Simulation summary

PET-OMat-S (machine-learned potential) predicts that ZrIr2Co [P4/mmm] (-1.2% biaxial strain in the (100) plane) has an energy relative to the unstrained cell of 5.290 meV/atom and a mean in-plane stress, positive in tension of -4.816 GPa. PET-MAD-S 1.6+D3(BJ) (machine-learned potential) gives Zr2SnS6 [P-3m1] (-2.4% biaxial strain in the (0001) plane) an energy relative to the unstrained cell of 13.51 meV/atom and a mean in-plane stress, positive in tension of -4.054 GPa. PET-OMat-S (machine-learned potential) gives Mn3Co2Pt3Ni4 [P2/m] (+3.38% shear strain between [100] and [010]) an energy relative to the unstrained cell of 4.673 meV/atom and a shear stress of 3.476 GPa. PET-MAD-S 1.6+D3(BJ) (machine-learned potential) predicts that rhombohedral sulphur (-2.25% equibiaxial strain in (11-20), other strain components zero) has an energy relative to the unstrained cell of 2.041 meV/atom and a mean in-plane stress, positive in tension of -0.668 GPa. PET-MAD-S 1.6 (machine-learned potential) predicts that Ru2B3 [P63/mmc] (+2% biaxial strain in the (11-20) plane, other dimensions held) has an energy relative to the unstrained cell of 17.28 meV/atom and a mean in-plane stress, positive in tension of 14.17 GPa. PBEsol gives antiperovskite Sr3SnO (under +1.5% shear between [110] and [001]) an energy relative to the unstrained cell of 0.766 meV/atom and a shear stress of 0.618 GPa. PET-OMAD-S (machine-learned potential) gives zinc sulphide [No. 156] (-1% equibiaxial strain in (10-10)) an energy relative to the unstrained cell of 1.638 meV/atom and a mean in-plane stress, positive in tension of -1.367 GPa. PBEsol predicts that TiHf2NbO8 [No. 8] (+2.4% [001] uniaxial strain) has an energy relative to the unstrained cell of 5.068 meV/atom and a uniaxial stress, positive in tension of 5.542 GPa. PET-MAD-S 1.6 (machine-learned potential) predicts that NaSrSb [P63/mmc] (-0.5% uniaxial strain along [1-100]) has an energy relative to the unstrained cell of -0.039 meV/atom and a uniaxial stress, positive in tension of 0.028 GPa. PET-OMat-S (machine-learned potential) predicts that Mg3Y3Au2Cu [No. 189] (+2.4% equibiaxial strain in (11-20)) has an energy relative to the unstrained cell of 5.556 meV/atom and a mean in-plane stress, positive in tension of 1.632 GPa. CHGNet 0.3.0 (machine-learned potential) gives Sc2Ti6N [No. 225] (+3% [001] uniaxial strain) an energy relative to the unstrained cell of 1.026 meV/atom and a uniaxial stress, positive in tension of 0.700 GPa. PET-OMat-S (machine-learned potential) predicts that MoNiCuAl [No. 99] (-2% equibiaxial strain in (100)) has an energy relative to the unstrained cell of 6.411 meV/atom and a mean in-plane stress, positive in tension of -3.917 GPa.